Calculated properties

[HSE06 on r2SCAN geometries] In-Zn-O in the amorphous phase (In:Zn at. ratio 5:1), In atom (bonded to 6 O; 3.87 Å from the defect) at an O vacancy (charge +2; the missing O was bonded to 3 In; nearest metals In at 1.9 Å, In at 2.0 Å, In at 2.2 Å, In at 3.7 Å and In at 3.9 Å) (remark: such values missed their lab check, which had only other elements; a learned potential made the glass): quadrupole coupling C_Q of ¹¹⁵In = -275 MHz
[HSE06 on r2SCAN geometries] In-Ga-O in the amorphous phase (In:Ga at. ratio 1:5), In atom (bonded to 6 O; 3.21 Å from the defect) at interstitial H (charge +1; as a hydroxyl; nearest metals Ga at 2.5 Å, In at 2.6 Å, Ga at 2.6 Å, In at 2.6 Å and Ga at 2.7 Å) (remark: such values missed their lab check, which had only other elements; a learned potential made the glass): quadrupole coupling C_Q of ¹¹⁵In = 228 MHz
[LAK on r2SCAN geometries] amorphous In-Ga-Zn oxide (In:Ga:Zn = 10:1:1), In atom (bonded to 5 O; to 6 O without the defect; 2.66 Å from the defect) at interstitial H (charge +1; as a hydroxyl; nearest metals In at 2.7 Å, In at 2.7 Å, In at 2.9 Å, Zn at 3.1 Å and In at 3.1 Å) (remark: such values missed their lab check, which had only other elements; a learned potential made the glass): quadrupole coupling C_Q of ¹¹⁵In = 235 MHz
[LAK on r2SCAN geometries] In-Zn-O in the amorphous phase (In:Zn at. ratio 2:1), In atom (bonded to 6 O; 3.87 Å from the defect) at an O vacancy with one H 3.8 Å away (charge -1; as H on metal; the missing O was bonded to 3 In and 1 Zn; the metals nearest to the vacant site are Zn at 1.8 Å, In at 1.8 Å, In at 2.2 Å, Zn at 2.9 Å and In at 3.2 Å) (remark: such values missed their lab check, which had only other elements; a learned potential made the glass; it may ionize in a larger cell; metals trap two of the electrons, and in HSE06 such forms are almost never as stable as charge +1): quadrupole coupling C_Q of ¹¹⁵In = 228 MHz
[HSE06 on r2SCAN geometries] amorphous indium gallium zinc oxide with an atomic ratio of In:Ga:Zn = 2:1:3, In atom (bonded to 5 O; 2.96 Å from the defect) at an O vacancy (charge 0; the missing O was bonded to 1 In, 1 Ga and 1 Zn; nearest metals Ga at 1.7 Å, Zn at 1.7 Å, In at 2.2 Å, In at 3.0 Å and Zn at 3.3 Å) (remark: such values missed their lab check, which had only other elements; a learned potential made the glass): quadrupole coupling C_Q of ¹¹⁵In = 225 MHz
[LAK on r2SCAN geometries] In-Zn-O in the amorphous phase (In:Zn at. ratio 1:5), In atom (bonded to 5 O; to 6 O without the defect; 2.42 Å from the defect) at an O vacancy (charge +2; the missing O was bonded to 2 In and 2 Zn; nearest metals Zn at 2.3 Å, Zn at 2.4 Å, In at 2.4 Å, In at 2.7 Å and Zn at 2.9 Å) (remark: such values missed their lab check, which had only other elements; a learned potential made the glass): quadrupole coupling C_Q of ¹¹⁵In = 174 MHz
[LAK on r2SCAN geometries] In-Zn-O in the amorphous phase (In:Zn at. ratio 1:1), In atom (bonded to 6 O; 2.87 Å from the defect) at interstitial H (charge -1; as a hydroxyl; nearest metals In at 2.6 Å, Zn at 2.6 Å, In at 2.6 Å, In at 2.9 Å and Zn at 2.9 Å) (remark: such values missed their lab check, which had only other elements; a learned potential made the glass; metals trap two of the electrons, and in HSE06 such forms are almost never as stable as charge +1; includes a lasting rearrangement of the glass): quadrupole coupling C_Q of ¹¹⁵In = -205 MHz
[r2SCAN with semicore states] In-Ga-O in the amorphous phase (In:Ga at. ratio 2:1), In atom (bonded to 6 O at 2.12 to 2.36 Å), sample 4, generated by quenching, no defect introduced (remark: such values missed their lab check, which had only other elements; a learned potential made the glass): quadrupole coupling C_Q of ¹¹⁵In = -177 MHz
[LAK on r2SCAN geometries] amorphous In-Ga-Zn oxide (In:Ga:Zn = 1:4:1), In atom (bonded to 6 O; to 5 O without the defect; 3.04 Å from the defect) at an O vacancy (charge +2; the missing O was bonded to 2 Ga and 1 Zn; nearest metals Zn at 2.0 Å, Ga at 2.3 Å, Ga at 2.6 Å, In at 3.0 Å and Ga at 3.7 Å) (remark: such values missed their lab check, which had only other elements; a learned potential made the glass; includes a lasting rearrangement of the glass): quadrupole coupling C_Q of ¹¹⁵In = -344 MHz
[r2SCAN with semicore states] amorphous In-Ga-Zn oxide (In:Ga:Zn = 1:1:2), In atom (bonded to 4 O at 2.02 to 2.14 Å), defect-free, quenched sample 7 (remark: such values missed their lab check, which had only other elements; a learned potential made the glass): quadrupole coupling C_Q of ¹¹⁵In = 244 MHz
[r2SCAN] amorphous InGaZnO4, In atom (bonded to 5 O and 1 H; to 6 O without the defect; 2.25 Å from the defect) at an O vacancy with one H 3.4 Å away (charge -1; as H on metal; the missing O was bonded to 3 In and 1 Ga; the metals nearest to the vacant site are Ga at 1.5 Å, Zn at 1.9 Å, Ga at 2.2 Å, Zn at 3.2 Å and Ga at 3.3 Å) (remark: such values missed their lab check, which had only other elements; a learned potential made the glass; metals trap two of the electrons, and in HSE06 such forms are almost never as stable as charge +1): quadrupole coupling C_Q of ¹¹⁵In = 85 MHz, field-gradient asymmetry η = 0.54
[LAK on r2SCAN geometries] amorphous In-Zn oxide (In:Zn = 1:3), In atom (bonded to 5 O; to 6 O without the defect; 2.73 Å from the defect) at an O vacancy (charge +2; the missing O was bonded to 3 In and 1 Zn; nearest metals In at 2.0 Å, Zn at 2.3 Å, In at 2.4 Å, In at 2.7 Å and In at 3.5 Å) (remark: such values missed their lab check, which had only other elements; a learned potential made the glass; includes a lasting rearrangement of the glass; the sign means little, as η is near 1): quadrupole coupling C_Q of ¹¹⁵In = 177 MHz
[LAK on r2SCAN geometries] In-Ga-O in the amorphous phase (In:Ga at. ratio 3:1), In atom (bonded to 5 O at 2.02 to 2.27 Å), sample 5, generated by quenching, no defect introduced (remark: such values missed their lab check, which had only other elements; a learned potential made the glass): quadrupole coupling C_Q of ¹¹⁵In = -146 MHz
[r2SCAN] amorphous In-Ga oxide (In:Ga = 1:2), In atom (bonded to 5 O; 2.87 Å from the defect) at interstitial H (charge +1; as a hydroxyl; nearest metals Ga at 2.5 Å, In at 2.6 Å, Ga at 2.6 Å, In at 2.7 Å and In at 2.9 Å) (remark: such values missed their lab check, which had only other elements; a learned potential made the glass): quadrupole coupling C_Q of ¹¹⁵In = 221 MHz, field-gradient asymmetry η = 0.52
[r2SCAN] amorphous In-Ga-Zn oxide (In:Ga:Zn = 3:2:1), In atom (bonded to 6 O; 3.85 Å from the defect) at an O vacancy (charge 0; the missing O was bonded to 1 Ga and 3 Zn; nearest metals Zn at 1.6 Å, Ga at 1.7 Å, Zn at 2.3 Å, Zn at 2.5 Å and In at 3.2 Å) (remark: such values missed their lab check, which had only other elements; a learned potential made the glass): quadrupole coupling C_Q of ¹¹⁵In = 180 MHz, field-gradient asymmetry η = 0.61
[HSE06 on r2SCAN geometries] In₂O₃ (amorphous), In atom (neighbours O at 2.04, 2.07, 2.19, 2.19 and 2.30 Å; nearest metal In at 3.01 Å; 3.29 Å from the defect) at an O vacancy (charge +2; the missing O was bonded to 3 In; nearest metals In at 2.3 Å, In at 2.4 Å, In at 3.3 Å, In at 3.4 Å and In at 4.0 Å) (remark: such values missed their lab check, which had only other elements; a learned potential made the glass; includes a lasting rearrangement of the glass): quadrupole coupling C_Q of ¹¹⁵In = 302 MHz, field-gradient asymmetry η = 0.83
[r2SCAN] amorphous In-Ga-Zn oxide (In:Ga:Zn = 2:3:1), In atom (bonded to 5 O; 3.73 Å from the defect) at an O vacancy holding one H (charge +1; as H on metal; the missing O was bonded to 2 In, 1 Ga and 1 Zn; nearest metals Ga at 2.1 Å, In at 2.2 Å, Zn at 2.3 Å, In at 2.9 Å and Ga at 3.5 Å) (remark: such values missed their lab check, which had only other elements; a learned potential made the glass): quadrupole coupling C_Q of ¹¹⁵In = -229 MHz, field-gradient asymmetry η = 0.37
[LAK on r2SCAN geometries] In-Zn-O in the amorphous phase (In:Zn at. ratio 1:2), In atom (bonded to 5 O; 3.25 Å from the defect) at an O vacancy holding one H (charge +1; as H on metal; the missing O was bonded to 2 In and 1 Zn; nearest metals Zn at 1.8 Å, In at 2.0 Å, In at 2.3 Å, In at 3.2 Å and Zn at 3.5 Å) (remark: such values missed their lab check, which had only other elements; a learned potential made the glass): quadrupole coupling C_Q of ¹¹⁵In = 141 MHz
[LAK on r2SCAN geometries] amorphous indium gallium zinc oxide with an atomic ratio of In:Ga:Zn = 4:1:1, In atom (bonded to 6 O; 3.81 Å from the defect) at two interstitial H from a split H2 (charge 0; as one H on metal and a hydroxyl; the metals nearest to either H are In at 1.8 Å, In at 2.6 Å, In at 2.6 Å, In at 2.6 Å and In at 2.7 Å) (remark: such values missed their lab check, which had only other elements; a learned potential made the glass): quadrupole coupling C_Q of ¹¹⁵In = -113 MHz
[r2SCAN] amorphous In-Ga oxide (In:Ga = 1:1), In atom (with a share of the trapped electrons; neighbours O at 2.11, 2.12, 2.25 and 2.26 Å; nearest metal Ga at 2.67 Å; 3.15 Å from the defect) at interstitial H (charge -1; as a hydroxyl; nearest metals Ga at 2.3 Å, Ga at 2.5 Å, In at 2.5 Å, In at 3.2 Å and In at 3.2 Å) (remark: such values missed their lab check, which had only other elements; a learned potential made the glass; metals trap two of the electrons, and in HSE06 such forms are almost never as stable as charge +1; includes a lasting rearrangement of the glass): quadrupole coupling C_Q of ¹¹⁵In = 337 MHz, field-gradient asymmetry η = 0.28
[r2SCAN] amorphous indium gallium zinc oxide with an atomic ratio of In:Ga:Zn = 3:1:1, In atom (bonded to 5 O; 2.83 Å from the defect) at an O vacancy (charge 0; the missing O was bonded to 4 In; nearest metals In at 1.9 Å, In at 2.3 Å, In at 2.6 Å, In at 2.6 Å and In at 2.8 Å) (remark: such values missed their lab check, which had only other elements; a learned potential made the glass; it may ionize in a larger cell): quadrupole coupling C_Q of ¹¹⁵In = -240 MHz, field-gradient asymmetry η = 0.56
[LAK on r2SCAN geometries] amorphous In-Ga-Zn oxide (In:Ga:Zn = 5:1:6), In atom (with a share of the trapped electrons; neighbours O at 2.08, 2.20, 2.24 and 2.25 Å; nearest metal Zn at 2.71 Å; 2.08 Å from the defect) at an O vacancy (charge 0; the missing O was bonded to 3 In and 1 Zn; nearest metals Zn at 1.6 Å, In at 2.1 Å, In at 2.3 Å, In at 2.8 Å and In at 2.9 Å) (remark: such values missed their lab check, which had only other elements; a learned potential made the glass): quadrupole coupling C_Q of ¹¹⁵In = -248 MHz, field-gradient asymmetry η = 0.67